{"formula": "iridium", "sg": "No. 225", "case": "freestanding 1.09 nm thick membrane with (110) surface orientation, made, 8 atomic layers", "xc": "r2SCAN", "remark": "magnetic here, unlike the bulk, perhaps spuriously", "relaxed d_1,2 (top layer = 1) [Å]": 1.158, "relaxed d_2,3 (top layer = 1) [Å]": 1.449, "relaxed d_3,4 (top layer = 1) [Å]": 1.366}
{"formula": "rhombohedral barium titanium oxide", "case": "strontium incorporated on the barium sublattice (Sr_Ba)", "xc": "DD-RSH-CAM", "remark": "this charge state isn't settled", "Sr–O nearest-neighbour bond length for charge +2 [Å]": 2.52, "Sr off-site displacement, q = +2 [Å]": 0.15, "Sr–O nearest-neighbour bond length for charge 0 [Å]": 2.66, "Sr off-site displacement, q = 0 [Å]": 0.07}
{"formula": "CF adsorbed on fluorinated monoclinic HfO2(-111), with 18.3 F per nm²", "case": "coverage 0.76 per nm², reacted: CF2 (with F from the surface, on Hf)", "xc": "HSE06-D3//r²SCAN+rVV10", "remark": "not checked against measurements; the surface is metastable, as it has a lower form; other products may be lower", "adsorption energy with surface reaction, referenced to the gas-phase molecule (exothermic negative) [eV]": -1.28}
{"formula": "α-AlF₃(011̄2) decorated with a single added AlF₃ unit", "case": "ligand transfer F* + Al(CH3)3 → CH3* + AlF(CH3)2, which hands CH3 to the added Al atom (originally bonded to 5 F), 1.92 nm² cell", "xc": "transition-state theory on ωB97M-V//r²SCAN+rVV10", "remark": "r2SCAN+rVV10 missed its lab check on barriers; a higher saddle may lie on the way; much of the barrier may be the way back from a partly reacted state; the barrier may be largely the molecule's release from another site; the products lie above the transition state", "log10 of the reaction rate per free site (s⁻¹) from the gas at 1 Torr and 350 °C": 2.3, "log10 of the rate constant (s⁻¹) from the adsorbed state at 150 °C": -3.2, "log10 of the rate constant (s⁻¹) from the adsorbed state at 250 °C": 0.1, "log10 of the rate constant (s⁻¹) from the adsorbed state at 350 °C": 2.4}
{"formula": "low-cristobalite SiO₂(101) carrying 4.9 single silanol (≡Si–OH) sites per nm²", "case": "etch step (*O)3Si(SH) + HF(g) → (*O)2SiF(SH) + *OH (HF breaking the Si-O back bond), 1.63 nm² cell", "xc": "transition-state theory on rev-vdW-DF2//r²SCAN+rVV10", "remark": "r2SCAN+rVV10 missed its lab check on barriers", "log10 of the reaction rate per free site in s⁻¹ from the gas phase at 1 Torr and 25 °C": -10.8, "log10 of the reaction rate per free site in s⁻¹ from the gas phase at 1 Torr and 250 °C": -5.3, "log10 of the reaction rate per free site in s⁻¹ from the gas phase at 1 Torr and 600 °C": -2.3, "log10 of the rate constant in s⁻¹ for reaction from the adsorbed state at 25 °C": -8.7, "log10 of the rate constant in s⁻¹ for reaction from the adsorbed state at 250 °C": 0.1, "log10 of the rate constant in s⁻¹ for reaction from the adsorbed state at 600 °C": 4.8}
{"formula": "Ge interstitial in a-Ti₃₇Al₂₇C₃₆", "case": "relaxed from the largest voids, mean over sites", "xc": "RPBE on r²SCAN geometries", "remark": "not checked against measurements; a learned potential made the glass", "heat of solution relative to bulk Ge [eV]": 0.52}
{"formula": "reaction Ni(CH2CHCH2)(Cp)* → Ni(cyclo[CCHCHCHCH])(CH2CHCH2)* + H* on Ni(111)", "xc": "harmonic transition-state theory on RPBE//rev-vdW-DF2", "log10 kb (s⁻¹ per site, unit coverages) at 300 °C": 0.0, "reactive sticking coefficient at 300 °C (log10)": -11.6}
{"formula": "the reaction SiHI* → SiI* + H* on Si/Ti-terminated C54-TiSi2(131) (axes a < b < c)", "xc": "r²SCAN+rVV10//rev-vdW-DF2", "remark": "the same calculation in rev-vdW-DF2 missed its lab check; the top lies below the separated reactants or products", "activation energy from the adsorbed reactant [eV]": 0.42}